DFT results

Within r²SCAN+rVV10, a RhAl(001)/KNbO3(001)/RhAl(001) capacitor (P4mm film, Rh-terminated electrodes) under short-circuit boundary conditions (NbO2-terminated bottom, KO-terminated top, 16 cation monolayers, CsCl-prototype RhAl electrodes strained to match the film, abrupt single-domain supercell) (remark: not checked against measurements) is found to have a lower principal epitaxial strain of the electrode on the film (tensile positive) of -5.6 % and a principal strain ε_max of the electrode constrained to the film lattice (negative if compressive) of -5.6 %.